## Ga16Pt7Zr6 (Fm-3m)
r²SCAN results
gallium 4p occupation number per atom: 2.2
centre of gravity of the occupied Ga 4p states with respect to the Fermi energy: -4.39 eV

## alpha-ThSi2-type Si2Yb
r²SCAN results
spectral position of the reflectivity minimum: 390 nm
R_min at the reflectivity dip: 42 %

## Co2Ni2Pt5 (C2/m)
r²SCAN results
average volume per atom: 13.5 A^3/atom

## NbTe3 (P21/m)
r2SCAN+rVV10 results
product of resistivity and electron mean free path along the least favourable axis: 205 ×10⁻¹⁶ Ω m²

## In2LaMg4 (P42/mnm)
r²SCAN results
In NQCC (absolute value): 153 MHz
In NQR frequency ν_NQR (highest line): 25.5 MHz

## AlCu3Pt4 (I4/mmm)
r²SCAN results
N(EF) with SOC: 0.38 per eV per atom
atomisation energy per atom including spin-orbit effects: 4.94 eV/atom

## AlCaPd (P-62m)
r²SCAN results
Drude plasma frequency: 4.48 eV
rms electron group velocity at EF: 6.16 ×10⁵ m/s
ρ0λ product: 16.3 ×10⁻¹⁶ Ω m²
minimum unscreened plasma frequency: 3.48 eV
maximum plasma frequency: 4.91 eV
resistivity scaling figure of merit ρλ for the best axis: 14.8 ×10⁻¹⁶ Ω m²

## La2H4Po (R-3m)
r²SCAN results
Vzz at the La nucleus: 5.57 ×10²¹ V/m²
EFG asymmetry parameter η at the La site: 0.00
La NQCC (absolute value): 27.7 MHz
La NQR frequency ν_NQR (highest line): 5.95 MHz
Vzz at the Po nucleus: 12.5 ×10²¹ V/m²
EFG asymmetry parameter η at the Po site: 0.00

## Ca2CoSbO6 (P21/c)
r2SCAN+U results
elastic stiffness constant C46: 20.4 GPa

## F6IrRu (R-3)
r²SCAN results
modulus of elasticity in shear: 30.9 GPa
elastic modulus: 79.1 GPa
Poisson coefficient: 0.28
volumetric mass density: 6.94 g/cc
bulk modulus of elasticity: 59.3 GPa
universal anisotropic index: 4.0

## In2O5Ti (Cmcm)
r²SCAN results
oxygen 2p occupation number per atom: 4.9
barycentre of the filled part of the O 2p band referenced to the valence band edge Ev: -2.08 eV

## AlTi2V2 (C2/m)
r²SCAN results
product of resistivity and electron mean free path along the least favourable axis: 37.7 ×10⁻¹⁶ Ω m²

## O8Ti3V (C222)
r2SCAN + SOC results
spin magnetization: 0.08 T

## Al3LaPd2 (Cmcm)
r²SCAN results
real part of the dielectric constant at a wavelength of 633 nm: -0.30
ε2 at 633 nm: 19

## PPd5Sn (P4/mmm)
r²SCAN results
elastic stiffness constant C11: 223 GPa
elastic stiffness constant C12: 170 GPa
elastic stiffness constant C13: 131 GPa
elastic stiffness constant C33: 234 GPa
elastic stiffness constant C44: 41.2 GPa
elastic stiffness constant C66: 65.1 GPa

## Br3NbTe (P2/c)
r2SCAN+rVV10 results
n-type DOS effective mass: 2.0 m_e
electron effective density of states (Nc) at 300 K: 6.9e+19 cm⁻³
energy separation between the two lowest conduction bands: 0.26 eV
mh*: 2.2 m_e
hole DOS mass mdh: 3.5 m_e
NV (300 K): 1.6e+20 cm⁻³

## Pt3Sr5 (P4/ncc)
r²SCAN results
Sr 4d PDOS at EF (states/eV/Sr atom): 0.33
Pt 5d PDOS at EF (states/eV/Pt atom): 0.075

## C17H20F2N4O3S (P1)
r2SCAN+rVV10 results
bulk modulus divided by modulus of rigidity: 2.06
speed of longitudinal sound waves: 3.94 km s⁻¹
shear wave velocity: 2.14 km s⁻¹
Debye sound velocity vD: 2.38 km s⁻¹
θD: 344 K
κL,min: 1.1 W m⁻¹ K⁻¹

## inverse spinel Ga2MgO4 (Imma)
r²SCAN results
hole effective mass along the a axis: 0.76 m_e
mh* along c: 3.9 m_e
hole effective mass along the b axis: 16 m_e

## CrLi2Se4U (P2/m)
r²SCAN results
saturation magnetisation μ_0M_s: 0.41 T
spin polarization at EF: 100 %

## MnSbTe3Tl (P21/m)
r2SCAN+rVV10 results
energy above the convex hull: 15 meV atom⁻¹
cohesive energy per atom: 3.02 eV/atom
volumetric mass density: 6.40 g/cc
E_form (SOC): -0.307 eV/atom

## BiO6PuSr2 (C2/m)
r²SCAN results
minimum plutonium–oxygen bond distance d_min: 2.14 Å
minimum bismuth–oxygen bond distance d_min: 2.32 Å
minimum strontium–oxygen bond distance d_min: 2.50 Å

## Ge9Pd25 (P-3)
r²SCAN results
palladium 4d occupation number per atom: 9.3
centre of gravity of the occupied Pd 4d states with respect to the Fermi energy: -3.02 eV
germanium 4s occupation number per atom: 1.4
centre of gravity of the occupied Ge 4s states with respect to the Fermi energy: -9.41 eV
germanium 4p occupation number per atom: 2.7
centre of gravity of the occupied Ge 4p states with respect to the Fermi energy: -4.29 eV

## InPtSr (Pnma)
r²SCAN results
Vzz at the Sr nucleus: 3.67 ×10²¹ V/m²
EFG asymmetry parameter η at the Sr site: 0.10
Sr NQCC (absolute value): 27.1 MHz
Sr NQR frequency ν_NQR (highest line): 4.50 MHz
Vzz at the In nucleus: -7.32 ×10²¹ V/m²
EFG asymmetry parameter η at the In site: 0.05